O_i in amorphous InGaZnO4, at a site where it rests at charge 0 as a peroxide ion, with O bonded to In at 2.24 Å, In at 2.25 Å, In at 2.30 Å, and O bonded to Ga at 2.09 Å, Ga at 2.32 Å; HSE06 hybrid DFT (remark: a learned potential made the glass; not checked against measurements, and a related check on crystals missed; the RPA puts such levels lower in energy; one site in one model); E_c − ε(0/-2): 1.06 eV
O2 molecule at an interstitial site in amorphous InGaZnO with an In:Ga:Zn ratio of 1:1:2, at a site beside a void where it rests at charge 0 as a triplet O2 molecule, with O bonded to no metal, and O bonded to no metal; DD-PBE0 (remark: a learned potential made the glass; not checked against measurements, and a related check on crystals missed; one site in one model; includes a lasting rearrangement of the glass); E_c − ε(0/-2): 1.27 eV; E_c − ε(-1/-2): 1.49 eV
a-InGaZnO (In:Ga:Zn = 2:1:3) with one O atom replaced by N, at an O site originally bonded to Zn at 1.98 Å, Zn at 2.02 Å, In at 2.07 Å, In at 2.23 Å; DD-PBE0 (remark: a learned potential made the glass; not checked against measurements, and a related check on crystals missed; a single hole may be bound too weakly; one site in one model); E_c − ε(+1/0): 1.28 eV; E_c − ε(0/-1): 1.32 eV; ε(+1/0) − E_v: 1.78 eV; ε(0/-1) − E_v: 1.74 eV